crystal & system & functional & remark & result \\
\hline
fluorinated α-Al2O3(0001), with 15.3 bridging F per nm², then modified (O replaced by 2 F: 0.7 per nm²) & recoil ejection of AlF from the surface, 1.37 nm² cell, 0 K, one simulation of a 17.78 eV kick along the outward normal to the whole AlF unit, which is anchored by 3 Al-F bonds and whose Al sits 1.63 Å below the top atom & r2SCAN molecular dynamics & - & gain in potential energy (at 6.27 fs) 1.92 eV; gain in potential energy (at 12.79 fs) 5.25 eV; gain in potential energy (at 20.15 fs) 8.44 eV; gain in potential energy (at 29.85 fs) 11.37 eV; gain in potential energy (at 43.74 fs) 12.56 eV; gain in potential energy (at 59.68 fs) 13.99 eV \\
hydroxylated monoclinic HfO$_2$($\bar{1}$11) with 2.3 terminal OH and 2.3 bridging OH per nm², after 4.6 exchanges per nm² of OH for F & one impact of a neutral 25 eV Ar atom, along the normal, straight-in line passing 1.81 Å from O (z = −0.2 Å) and 0.91 Å from O (z = −1.0 Å), z from the top, slab at 0 K, depth convention positive below the host's highest atom & r2SCAN molecular dynamics & one trajectory, not a mean & gain in potential energy (at 45.9 fs) 10.84 eV; gain in potential energy (at 87.1 fs) 13.34 eV; gain in potential energy (at 120 fs) 13.97 eV; gain in potential energy (at 135 fs) 13.81 eV; gain in potential energy (at 165 fs) 10.41 eV; gain in potential energy (at 206.1 fs) 8.99 eV \\
Cl-Si(100)(2×1) with one Si-Cl bond on each dimer atom & one impact of a neutral 75 eV Ar atom, polar angle 0°, aim offset 0.1 Å from the middle of the largest open gap between the top atoms, incoming line 1.90 Å from Si (1.2 Å below top) and 0.15 Å from Si (2.5 Å below top), 0 K substrate, depths below the host's highest atom, negative above it & r2SCAN molecular dynamics & one trajectory, not a mean & gain in potential energy (at 0.7 fs) -0.03 eV; gain in potential energy (at 4.1 fs) 0.03 eV; gain in potential energy (at 7.5 fs) 0.38 eV; gain in potential energy (at 10.9 fs) 1.12 eV; gain in potential energy (at 14.4 fs) 1.67 eV; gain in potential energy (at 17.8 fs) 1.38 eV \\
α-cristobalite SiO$_2$(101) with 4.9 × 10¹⁴ F atoms/cm² & recoil ejection of Si from the surface, Si atom 2.44 Å below the topmost atom, with 4 Si-O bonds to the surface, 32.23 eV recoil along the outward surface normal, 1.63 nm² cell, 0 K, single trajectory & r2SCAN molecular dynamics & - & gain in potential energy (at 34.25 fs) 21.18 eV; gain in potential energy (at 42.48 fs) 22.97 eV; gain in potential energy (at 50.21 fs) 23.55 eV; gain in potential energy (at 60.47 fs) 23.68 eV; gain in potential energy (at 71.51 fs) 24.00 eV \\
H-modified Mo(110) (3.6 H nm⁻² added to the bare surface) & recoil ejection of H from the surface, outermost H atom with 3 H-Mo bonds to the surface, 3.306 eV recoil along the outward surface normal, 0.84 nm² cell, 0 K, single trajectory & r2SCAN molecular dynamics & - & gain in potential energy (at 2.19 fs) 0.49 eV; gain in potential energy (at 4.71 fs) 1.47 eV; gain in potential energy (at 7.39 fs) 2.26 eV; gain in potential energy (at 11.99 fs) 2.83 eV; gain in potential energy (at 18.72 fs) 3.06 eV \\
reconstructed, unterminated β-Si$_3$N$_4$(0001) slab & one impact of a neutral 25 eV Ne atom, perpendicular incidence, aimed at a spot 0.1 Å from the uppermost Si, trajectory missing an Si 0.6 Å below the top by 0.10 Å and an N at the top by 1.66 Å, substrate temperature 0 K, depths below the highest host atom, negative above it & r2SCAN molecular dynamics & one trajectory, not a mean & gain in potential energy (at 0.8 fs) -0.02 eV; gain in potential energy (at 5 fs) 0.10 eV; gain in potential energy (at 9.3 fs) 1.06 eV; gain in potential energy (at 13.5 fs) 6.56 eV; gain in potential energy (at 17.2 fs) 16.62 eV; gain in potential energy (at 25.2 fs) 9.26 eV \\
Cu(111) without adsorbates & one impact of a neutral 25 eV Xe atom, normally incident on a substrate at 0 K, aimed 0.1 Å off the outermost copper atom, along a line 0.10 Å from top-layer copper and 1.36 Å from copper 2.1 Å beneath the top, depths from the outermost substrate atom, negative on the vacuum side & r2SCAN molecular dynamics & one trajectory, not a mean & gain in potential energy (at 1.3 fs) -0.05 eV; gain in potential energy (at 11.6 fs) -0.07 eV; gain in potential energy (at 22.3 fs) -0.01 eV; gain in potential energy (at 33 fs) 0.55 eV; gain in potential energy (at 44.2 fs) 5.50 eV; gain in potential energy (at 49.4 fs) 9.54 eV \\
clean TiN(100) surface after addition of 5.6 O/nm² & recoil ejection of TiO2 from the surface, outward-normal kick to the whole TiO$_2$ group incl. shared ligands, 2 Ti-N and 2 O-Ti bonds to the surface, Ti 1.04 Å below the highest atom, 0.71 nm² cell, 0 K, one trajectory, 16.89 eV recoil & r2SCAN molecular dynamics & - & gain in potential energy (at 92.36 fs) 11.94 eV; gain in potential energy (at 117.52 fs) 13.37 eV \\